Compound  Symmetry  System  Theory  Result  experiment
P<sub>4</sub>O<sub>7</sub>Se  P-1, no. 2  -  diffusion Monte Carlo on cohesion (with LDA's fixed nodes, against r²SCAN+rVV10)  correction by diffusion Monte Carlo to the cohesive energy -0.16 eV per atom  -
β-molybdenum digermanide  I4/mmm, no. 139  -  derived from the RPA on the volume (on r²SCAN's orbitals)  density by the RPA 8.95 g/cm³  density = 8.91 g/cm³ (β, MoSi2 type, calculated from X-ray cell)
ZrOS  P213  -  HSE  theoretical least direct gap 4.24 eV  -
pyrite-type lead dioxide  Pa-3, no. 205  -  r²SCAN+rVV10  net moment 0.00 μB per atom  -
As4Se4  P21/c  (010) surface  r²SCAN+rVV10  surface energy 0.18 J/m²  -
La2Rh2Sn  C2/c  (11-3) surface  r²SCAN  work function 3.24 eV  -
LiCaPaF<sub>8</sub>  I-4, no. 82  -  r²SCAN  electronic permittivity by r2SCAN 2.34  -
Ni2In-type MnNiGa (0001)  -  -  r²SCAN  work function 3.69 eV  -